Calculated properties

AgRb2S4Ta(010) surface (No. 70), film thickness 10.1 Å; r²SCAN+SOC (remark: doubtful: it includes the strain energy of another functional's geometry); surface energy 0.24 J/m²
La2MnZnN (P4/mmm), neutral Zn vacancy, 30-atom cell; r²SCAN+rVV10; density of states within about 0.4 eV of the Fermi level 0.607 states/eV per atom; net spin moment of the cell 0.000 μB; largest spin moment on one atom 3.134 μB